| Formula | Space group | System | Method | Remark | Result |
|---|---|---|---|---|---|
| HfSi3CGe3 | Pmm2 | -3% biaxial strain in the (100) plane | GGA-PBEsol | - | total energy per atom referenced to zero strain 18.20 meV/atom; mean biaxial stress (tension positive) -4.926 GPa |
| ordered In₀.₆Ga₀.₄Sb | R3m | +1.5% biaxial strain in the (0001) plane, other dimensions held | GGA-PBEsol | - | total energy per atom referenced to zero strain 4.592 meV/atom; mean biaxial stress (tension positive) 1.510 GPa |
| ordered Ge₀.₇₅Si₀.₂₅ | P3m1 | -0.75% biaxial strain in the (0001) plane | DFT-LDA | - | total energy per atom referenced to zero strain 1.529 meV/atom; mean biaxial stress (tension positive) -1.566 GPa |
| ZrPtS₄ | P2/m | -1.5% uniaxial strain along [010] | vdW-DF-C09 | doubtful: it includes the strain energy of another functional's geometry | total energy per atom referenced to zero strain 1.809 meV/atom |
| Al₆PAs₅ | Pm | -3% biaxial strain in the (001) plane | PET-OMat-S (machine-learned potential) | - | total energy per atom referenced to zero strain 21.00 meV/atom; mean biaxial stress (tension positive) -5.128 GPa |
| IrCoSi₂ | P2₁ | -2.4% uniaxial strain along [001] | MACE-MPA-0 (machine-learned potential) | - | total energy per atom referenced to zero strain 4.733 meV/atom; σ_uniaxial (tensile > 0) -5.323 GPa |
| ordered Hf₀.₅Ti₀.₅Si₂ | Amm2 | +1.2% uniaxial strain along [100] | PET-OMat-S (machine-learned potential) | - | total energy per atom referenced to zero strain 1.417 meV/atom; σ_uniaxial (tensile > 0) 2.422 GPa |
| ordered InP₀.₂₅As₀.₅Sb₀.₂₅ | Cm | -2.25% biaxial strain in the (001) plane | GGA-PBEsol | - | total energy per atom referenced to zero strain 8.987 meV/atom; mean biaxial stress (tension positive) -2.094 GPa |
| ordered Ge₁.₅Si₁.₅N₄ | P6̄ | -2.25% biaxial strain in the (0001) plane | GGA-PBEsol | doubtful | total energy per atom referenced to zero strain 17.84 meV/atom |
| titanium orthosilicate | Cmmm | -1.5% uniaxial strain along [100] | MACE-MPA-0+D3(BJ) (machine-learned potential) | - | total energy per atom referenced to zero strain 2.838 meV/atom; σ_uniaxial (tensile > 0) -6.706 GPa |
| wurtzite gallium arsenide | P6₃mc | -1.5% biaxial strain in the (0001) plane | MACE-MPA-0 (machine-learned potential) | - | total energy per atom referenced to zero strain 5.058 meV/atom; mean biaxial stress (tension positive) -2.337 GPa |
| 2H-copper gallium oxide | - | +3% biaxial strain in the (0001) plane, other dimensions held | GGA-PBE | - | total energy per atom referenced to zero strain 16.92 meV/atom; mean biaxial stress (tension positive) 7.724 GPa |
| MoSSe | - | sheet, +1% biaxial strain in its plane | GFN1-xTB (tight binding) | - | total energy per atom referenced to zero strain 1.994 meV/atom; mean in-plane stress (σxx + σyy)/2 (negative in compression) 0.983 N/m |
| sodium lutetium sulfide | R3̄m | +1.5% uniaxial strain along [1-100] | GGA-PBEsol | - | total energy per atom referenced to zero strain 1.427 meV/atom; σ_uniaxial (tensile > 0) 1.523 GPa |
| monoclinic sodium hydroxide | - | +2% biaxial strain in the (001) plane | r²SCAN | - | total energy per atom referenced to zero strain 2.712 meV/atom; mean biaxial stress (tension positive) 1.993 GPa |
| ordered MgS₀.₅Te₀.₅ | P3m1 | -1% biaxial strain in the (11-20) plane | GGA-PBE | - | total energy per atom referenced to zero strain 1.106 meV/atom; mean biaxial stress (tension positive) -0.585 GPa |
| Ru₃IrCo₃ | P3m1 | -3% uniaxial strain along [0001], other dimensions held | GGA-PBE | doubtful | total energy per atom referenced to zero strain 18.05 meV/atom |
| ordered Cd₀.₅Hg₀.₅S | P4̄m2 | -1% uniaxial strain along [110] | GGA-PBEsol | - | total energy per atom referenced to zero strain 0.217 meV/atom; σ_uniaxial (tensile > 0) -0.250 GPa |
| MoWS4 | P-6m2 | +1% biaxial strain in the (0001) plane | PET-OMat-S+D3(BJ) (machine-learned potential) | - | total energy per atom referenced to zero strain 2.777 meV/atom; mean biaxial stress (tension positive) 2.550 GPa |
| ScCdInO₄ | R3m | -2% biaxial strain in the (11-20) plane | GGA-PBE | - | total energy per atom referenced to zero strain 5.225 meV/atom; mean biaxial stress (tension positive) -2.923 GPa |
| ordered Ge₀.₅Si₀.₅O₂ | C2 | +1.5% biaxial strain in the (001) plane | SevenNet-l3i5 (machine-learned potential) | - | total energy per atom referenced to zero strain 1.500 meV/atom; mean biaxial stress (tension positive) 0.966 GPa |
| AlCoPtNi | Pmmm | -1% uniaxial strain along [001] | PET-OMat-S (machine-learned potential) | - | total energy per atom referenced to zero strain 0.507 meV/atom; σ_uniaxial (tensile > 0) -1.274 GPa |
| Cs₆OCl₄ | R3̄c | +1% biaxial strain in the (0001) plane | GGA-PBE | - | total energy per atom referenced to zero strain 0.479 meV/atom; mean biaxial stress (tension positive) 0.196 GPa |
| TiW | Cmmm | -0.8% biaxial strain in the (010) plane | MACE-MPA-0 (machine-learned potential) | - | total energy per atom referenced to zero strain 1.654 meV/atom; mean biaxial stress (tension positive) -2.093 GPa |